Within r2SCAN, triclinic AlRuSi$_2$P$_5$ (P1, no. 1) is found to have a theoretical band gap E$_g$ of 1.36 eV.

Within r2SCAN, Li3PaS4 (P2/c) is found to have a D$_{calc}$ of 4.06 g/cm^3, a decomposition energy (negative if stable) of -58 meV atom⁻¹ and a cohesive energy of 4.54 eV/atom.

A (111)-oriented surface of orthorhombic SnCa$_2$S$_4$ (Pbam, no. 55) was studied in r2SCAN+rVV10, where its ionization potential equals 5.64 eV.

Within r2SCAN+U, tetragonal Cu$_2$BaO$_4$ (P4/mnc, no. 128) is found to have a cell volume per atom of 15.8 A^3/atom.

Interstitial C in full-Heusler Fe2TaAl (Fm-3m) was studied in r2SCAN (remark: may include the filling of a band), where its E$_{bind}$ (single C interstitial) equals -2.62 eV.

Within r2SCAN, rhombohedral CuTi$_{32}$C$_{12}$N$_{16}$ (R32, no. 155) (no spin) is found to have a D$_{calc}$ of 5.14 g/cm^3, a cohesive energy of 6.75 eV/atom and a DOS at the Fermi level of 0.289 per eV per atom.

Within r2SCAN, orthorhombic RhNi$_2$Y$_3$As$_3$ (Cmcm, no. 63) is found to have a D$_{calc}$ of 7.03 g/cm^3, a decomposition energy (negative if stable) of 42 meV atom⁻¹, a cohesive energy of 5.16 eV/atom and a DOS at the Fermi level of 0.36 per eV per atom.

orthorhombic MnTa$_2$Si$_6$ (Immm, no. 71) was studied in r2SCAN, where its net spin moment equals 0.00 μB/atom.